Calculated properties

Ca4P2Te (space group I-42d) | HSE06 | calculated smallest direct gap 2.48 eV | calculated band-gap energy (incl. SOC) 2.34 eV | calculated direct band gap with SOC 2.41 eV
Ba4Mn3ZrO12 (space group R-3m) | HSE06 | calculated smallest direct gap 3.90 eV
Ag2ZnAlF7 (space group Imma) | HSE06 | calculated smallest direct gap 3.92 eV | calculated band-gap energy (incl. SOC) 3.81 eV
C14H8Br2O2 (space group P21212) | r2SCAN+rVV10 | calculated smallest direct gap 2.34 eV
Sr3TcH7 (space group P63/mmc) | HSE06 | calculated smallest direct gap 2.07 eV | calculated band-gap energy (incl. SOC) 1.93 eV
C12H8N4O (space group Fdd2) | HSE06 | calculated smallest direct gap 4.55 eV | calculated band-gap energy (incl. SOC) 4.51 eV
ordered InAs0.75P0.25 (space group P-43m) | HSE06 | calculated smallest direct gap 0.66 eV | calculated band-gap energy (incl. SOC) 0.58 eV
BaLaAsO (space group Pmc21) | HSE06 | calculated smallest direct gap 1.02 eV | calculated band-gap energy (incl. SOC) 1.01 eV
C32H32ClN4O4Ru2 (space group I-4) | HSE06 | calculated smallest direct gap 2.30 eV
C13H16N4O7 (space group P-1) | HSE06 | calculated smallest direct gap 4.32 eV | calculated band-gap energy (incl. SOC) 4.28 eV
NaCaMnCl5 (space group C2/c) | HSE06 | calculated smallest direct gap 5.77 eV
Be(NO3)2·4H2O (space group I-42d) | HSE06 | calculated smallest direct gap 5.73 eV | calculated band-gap energy (incl. SOC) 5.68 eV
Ag2MgNpS4 (space group P2/m) | HSE06 | calculated smallest direct gap 1.88 eV
Na2V(CO3)(PO4) (space group P21) | r2SCAN+U | calculated smallest direct gap 1.75 eV
YMnInS3 (space group Pnma) | HSE06 | calculated smallest direct gap 1.80 eV
CaTaAsO6 (space group P-31c) | r2SCAN | calculated smallest direct gap 3.44 eV | calculated band-gap energy (incl. SOC) 3.40 eV
MgMn2S4 (space group P2/m) | HSE06 | calculated smallest direct gap 1.47 eV
LiCm2HO3 (space group Immm) | r2SCAN | calculated smallest direct gap 2.88 eV
CoMnS2 (space group P-4m2) | GW (G₀W₀@HSE06) | calculated smallest direct gap 2.47 eV | calculated band-gap energy (incl. SOC) 1.55 eV | magnitude of the valence-band-edge exchange splitting 0.86 eV | absolute energy difference between the majority- and minority-spin CBMs 0.96 eV | quasi-particle pole strength at the valence band top 0.75 | QP renormalization factor Z_CBM 0.71
ordered Rb3As0.5P0.5 (space group P-6m2) | r2SCAN+rVV10 | calculated smallest direct gap 0.35 eV
CsAlSbH (space group R3m) | HSE06 | calculated smallest direct gap 2.48 eV | calculated band-gap energy (incl. SOC) 2.20 eV | calculated direct band gap with SOC 2.28 eV
Rb3PuF6 (space group P21/c) | r2SCAN | calculated smallest direct gap 1.40 eV | calculated band-gap energy (incl. SOC) 1.11 eV
Ba2GaAsO (space group P21/m) | HSE06 | calculated smallest direct gap 0.49 eV | calculated band-gap energy (incl. SOC) 0.33 eV | calculated direct band gap with SOC 0.49 eV
In3SbS6 (space group P21/m) | HSE06 | calculated smallest direct gap 2.32 eV | calculated band-gap energy (incl. SOC) 2.25 eV | calculated direct band gap with SOC 2.28 eV
ZnVP2O7 (space group P-1) | r2SCAN+U | calculated smallest direct gap 2.17 eV
NaSrAsO4 (space group Pnma) | HSE06 | calculated smallest direct gap 5.57 eV | calculated band-gap energy (incl. SOC) 5.57 eV
K2BaUSe4 (space group P2/m) | HSE06 | calculated smallest direct gap 2.51 eV
magnesium sulphite (MgSO3) (space group R-3) | r2SCAN | calculated smallest direct gap 5.35 eV
Mg2VI6 (space group P-31m) | r2SCAN+U+rVV10 | calculated smallest direct gap 3.09 eV | calculated band-gap energy (incl. SOC) 3.01 eV
C16H6F10N2 (space group P-1) | HSE06 | calculated smallest direct gap 3.57 eV | calculated band-gap energy (incl. SOC) 3.46 eV
Co2MnPaO6 (space group P1) | HSE06 | calculated smallest direct gap 2.91 eV | calculated band-gap energy (incl. SOC) 2.65 eV
Rb2NaTiF6 (space group Immm) | GW (G₀W₀@r2SCAN) | calculated smallest direct gap 4.67 eV | calculated band-gap energy (incl. SOC) 4.65 eV | magnitude of the valence-band-edge exchange splitting 6.02 eV | absolute energy difference between the majority- and minority-spin CBMs 0.55 eV | quasi-particle pole strength at the valence band top 0.78 | QP renormalization factor Z_CBM 0.79